Calculated properties

Within HSEsol, Ba4TiSn2RuO12 (space group R-3m) is found to have a net spin moment of 0.10 μ_B/atom.
Ga4Al3As7 (space group P1) was studied in SevenNet-0+D3(BJ) (machine-learned potential), where its ΔEf equals -0.37 eV/atom.
Within r2SCAN, SrCu2SiS4 (space group I-42m) is found to have a 50th-percentile optical transition energy of 6.214 eV.
Ge2HfSiO8 (space group Pmmm) (in the Ge2TiSiO8 lattice) was studied in PBEsol, where its B0 equals 310 GPa.